{"formula": "a-SiO₂ slab with 4.1 surface OH per nm²", "case": "reaction O-H* + Ru(tmm)(CO)3 → O-Ru(CO)3(tmm·H)* (Ru(tmm)(CO)3 = tricarbonyl(trimethylenemethane)ruthenium) at a full inhibitor layer of HCOOH (bound by HCOOH + OH* → CHO2* + H2O; 4.1 per nm²), less one molecule per cell,, 1.45 nm² surface unit cell, gas-phase pressure of 10 Pa", "xc": "transition-state theory on HSE06-D3(BJ)//r2SCAN+rVV10", "remark": "not checked against measurements; one patch of a glass that a learned potential made; the product can fall back, so it assumes a further step that takes 1 s; the slab has a lower form; with estimated vibrations", "log10 of the net rate per site in s⁻¹, ignoring competing reactions (150 °C)": -16.1, "log10 of the net rate per site in s⁻¹, ignoring competing reactions (250 °C)": -15.8, "log10 of the net rate per site in s⁻¹, ignoring competing reactions (350 °C)": -15.6}
{"formula": "amorphous Si₃N₄ with 4.3 NH₂ and 4.3 NH per 100 Å² of surface", "case": "reaction N-H* + Ru(EtCp)2 → N-Ru(EtCp)* + EtCpH (Ru(EtCp)2 = bis(ethylcyclopentadienyl)ruthenium) at a full inhibitor layer of pivalic acid (bound by tBuCOOH + NH2* → C5H9O2* + NH3; 3.4 per nm²), 1.16 nm² surface unit cell, gas-phase pressure of 10 Pa", "xc": "transition-state theory on r2SCAN+rVV10", "remark": "not checked against measurements; a structure isn't fully relaxed; from a constrained structure, not a true saddle; its edge-sharing tetrahedra may be unusually reactive; one patch of a glass that a learned potential made; the final products' energy is unknown; the slab has a lower form; with estimated vibrations", "log10 of the net rate per site in s⁻¹, ignoring competing reactions (150 °C)": -110.6, "log10 of the net rate per site in s⁻¹, ignoring competing reactions (250 °C)": -89.8, "log10 of the net rate per site in s⁻¹, ignoring competing reactions (350 °C)": -75.6}
{"formula": "a-HfO₂ slab with 6.7 surface OH per nm²", "case": "reaction Hf(NMe2)4 → HfC8H24N4(H)* (in which the surface's O-H bond parts, with what it took from the surface in brackets; Hf(NMe2)4 = tetrakis(dimethylamido)hafnium) at a full inhibitor layer of pyrrole (bound by pyrrole + OH* → C4H4N* + H2O; 3.3 per nm²), 1.19 nm² surface unit cell, gas-phase pressure of 10 Pa", "xc": "transition-state theory on HSE06-D3(BJ)//r2SCAN+rVV10", "remark": "not checked against measurements; from a constrained structure, not a true saddle; one patch of a glass that a learned potential made; the product can fall back, so it assumes a further step that takes 1 s; the top may be a constrained point on the way into the layer; with estimated vibrations", "log10 of the net rate per site in s⁻¹, ignoring competing reactions (150 °C)": -2.4, "log10 of the net rate per site in s⁻¹, ignoring competing reactions (250 °C)": -5.9, "log10 of the net rate per site in s⁻¹, ignoring competing reactions (350 °C)": -8.3}
{"formula": "bare W(110)", "case": "reaction TiCl4 → TiCl2* + Cl* + Cl* (in which further bonds part too), 1.13 nm² cell, gas at 10 Pa", "xc": "transition-state theory on r2SCAN+rVV10", "remark": "this method missed its lab check on sticking probabilities; an upper limit; no saddle was found; other bonds change too", "log10 of the net rate per site in s⁻¹, ignoring competing reactions (150 °C)": 4.3, "log10 of the net rate per site in s⁻¹, ignoring competing reactions (250 °C)": 4.2, "log10 of the net rate per site in s⁻¹, ignoring competing reactions (350 °C)": 4.2, "log10 of the net rate per site in s⁻¹, ignoring competing reactions (450 °C)": 4.2}